Simulation summary

r2SCAN+rVV10 on rev-vdW-DF2 geometries run on clean Pt(111) single-crystal surface, ordered monolayer of the sulfonic acid C6H6O3S (R-SO3H → RSO3* + ½ H2, R = phenyl), areal density 5 nm⁻², 2-molecule supercell (remark: not checked against measurements) finished: Φ_bare = 5.83 eV